Computed values

| Formula | System | Method | Remark | Result |
|---|---|---|---|---|
| c-Si | platinum–selenium complex (Pt_Si–Se_Si), q = +2 | DFT (r2SCAN) | such values missed their lab check; one k-point can split like atoms by about 0.3 eV; the frozen core may make Si's shifts 10 to 20% too large | initial-state Si 2p binding-energy shift from the perfect crystal (mean over 3 atoms 3.0 Å from the defect's centre) 1.32 eV; initial-state Si 2p binding-energy shift from the perfect crystal (mean over 3 atoms 3.1 Å from the defect's centre) 0.85 eV; initial-state Si 2p binding-energy shift from the perfect crystal (mean over 7 atoms 4.0 Å from the defect's centre) 0.59 eV; initial-state Si 2p binding-energy shift from the perfect crystal (mean over 3 atoms 4.8 Å from the defect's centre) 0.49 eV |
| clean Si(001)-2×1, strained by +3.0% in its plane | neutral C atom on Si's site, 2.51 nm² cell | rev-vdW-DF2//r²SCAN+rVV10 | r2SCAN+rVV10 missed its lab check; a bare dimer is flat rather than buckled in some state; on this stretched face a flat dimer may be lower | segregation energy from the ninth atomic layer to the top atomic layer (negative if favourable) -1.03 eV; segregation energy from the ninth atomic layer to the second atomic layer (negative if favourable) -0.53 eV; segregation energy from the ninth atomic layer to the third atomic layer (between the dimer rows) (negative if favourable) 0.35 eV; segregation energy from the ninth atomic layer to the third atomic layer (under a dimer row) (negative if favourable) -0.60 eV; segregation energy from the ninth atomic layer to the fourth atomic layer (between the dimer rows) (negative if favourable) 0.32 eV; segregation energy from the ninth atomic layer to the fourth atomic layer (under a dimer row) (negative if favourable) -0.87 eV |
| amorphous indium gallium zinc oxide with an atomic ratio of In:Ga:Zn = 1:2:1 | O atom (bonded to 1 In, 2 Ga and 1 Zn; to 2 Ga and 1 Zn without the defect; 2.00 Å from the defect) at an O vacancy with one H 3.3 Å away (charge -1; as H on metal; the missing O was bonded to 2 Ga and 1 Zn; the metals nearest to the vacant site are In at 1.5 Å, Ga at 1.8 Å, Zn at 2.1 Å, In at 3.2 Å and Ga at 3.3 Å) | LAK on r²SCAN geometries | such values missed their lab check; a learned potential made the glass; metals trap two of the electrons, and in HSE06 such forms are almost never as stable as charge +1 | quadrupole coupling C_Q of ¹⁷O 3.30 MHz |
| single S adatom on the Au(111) surface | - | DFT (PBEsol) | the same calculation in r2SCAN+rVV10 missed its lab check on barriers | hopping diffusion barrier in the easiest direction 0.480 eV |